{"formula": "the reaction AlH3(N(CH3)3)* → AlH3* + N(CH3)3* on Ir(111) precovered with 11.6 F per nm²", "case": "1.03 nm² cell", "xc": "harmonic transition-state theory on rev-vdW-DF2", "remark": "this method missed its lab check on clean surfaces' barriers; only an estimate, as no saddle converged; may be too fast, as any rise to the separated fragments isn't counted", "log10 of the reaction probability per collision from the gas (300 °C, if the layer doesn't block it)": 0.0}
{"formula": "dissociation of Ru(acac)3* into Ru(acac)2* and acac* on Ru(0001) with 5.0 preadsorbed H atoms per nm²", "case": "1.59 nm² cell, acac: acetylacetonate", "xc": "harmonic transition-state theory on RPBE//rev-vdW-DF2", "remark": "the search may have missed a lower arrangement of the layer; any barrier to entering the layer is left out; DFT didn't follow the whole path; may be too fast, as any rise to the separated fragments isn't counted", "log10 of the reaction probability per collision from the gas (300 °C, if the layer doesn't block it)": -24.4}
{"formula": "reaction Mo(C6H6)2* → Mo(cyclo[CCHCHCHCHCH])(C6H6)* + H* on Mo(110) precovered with 1.7 C6H6 per nm²", "case": "1.75 nm² cell", "xc": "harmonic transition-state theory on rev-vdW-DF2", "remark": "this method missed its lab check on clean surfaces' barriers; any barrier to entering the layer is left out; may be too fast, as any rise to the separated fragments isn't counted", "log10 of the reaction probability per collision from the gas (300 °C, if the layer doesn't block it)": 0.0}
{"formula": "bond-breaking step SiH4* → SiH3* + H* on chlorine-precovered rhodium (111), 7.0 Cl nm⁻²", "case": "1.01 nm² cell", "xc": "harmonic transition-state theory on optB88-vdW//rev-vdW-DF2", "remark": "the same calculation in rev-vdW-DF2 missed its lab check on clean surfaces' barriers", "log10 of the reaction probability per collision from the gas (300 °C, if the layer doesn't block it)": 0.0}
{"formula": "reaction Ni(acac)2* → Ni(acac)* + acac* on Al/Ni-terminated NiAl(110) precovered with 2.4 CH3 per nm²", "case": "1.64 nm² cell, acac: acetylacetonate", "xc": "harmonic transition-state theory on RPBE//rev-vdW-DF2", "remark": "any barrier to entering the layer is left out; only an estimate, as no saddle converged; may be too fast, as any rise to the separated fragments isn't counted", "log10 of the reaction probability per collision from the gas (300 °C, if the layer doesn't block it)": -17.9}
{"formula": "reaction Al(CH3)3* → Al(CH3)2* + CH3* on Al-terminated θ-CuAl2(001) precovered with 2.2 hfac per nm²", "case": "1.83 nm² cell, hfac: hexafluoroacetylacetonate", "xc": "harmonic transition-state theory on rev-vdW-DF2", "remark": "this method missed its lab check on clean surfaces' barriers; the surface itself rearranges; counts from the reactant's rearranged layer; the search may have missed a lower arrangement of the layer; may be too fast, as any rise to the separated fragments isn't counted", "log10 of the reaction probability per collision from the gas (300 °C, if the layer doesn't block it)": -7.2}
{"formula": "reaction SiH3N(CH3)2* → N(CH3)2* + SiH3* on Si-terminated tetragonal MoSi2(112) precovered with 12.1 O per nm²", "case": "1.24 nm² cell", "xc": "harmonic transition-state theory on optB88-vdW//rev-vdW-DF2", "remark": "the same calculation in rev-vdW-DF2 missed its lab check on clean surfaces' barriers; the layer has a lower arrangement that the search missed; the surface itself rearranges; may include a further rebuilding of the surface; any barrier to entering the layer is left out; may be too fast, as any rise to the separated fragments isn't counted", "log10 of the reaction probability per collision from the gas (300 °C, if the layer doesn't block it)": -3.9}
{"formula": "SiI4* dissociation to SiI3* + I* over Si-terminated TiSi(210) (lattice constants b < c < a)", "xc": "harmonic transition-state theory on r2SCAN+rVV10//rev-vdW-DF2", "remark": "the same calculation in rev-vdW-DF2 missed its lab check on barriers; it probably has a faster way to split", "log10 of the reaction probability per collision from the gas (300 °C)": 0.0}